clean tungsten (110) surface, MoOCl4 adsorbed on a full inhibitor layer of ethanol (bound by EtOH → C2H5O* + ½ H2; 6.7 per nm²), less one molecule per cell,, 1.48 nm² supercell by r2SCAN+rVV10 (remark: the inhibitors move aside, over an unknown barrier; the reference layer relaxed to a lower form) → shortest distance from the molecule's O to the surface's W 2.03 Å, shortest distance from the molecule's Mo to the surface's W 2.52 Å, height of the precursor's Mo above the undisturbed layer's top heavy atom -2.5 Å, net Bader charge of the adsorbed molecule -2.78 e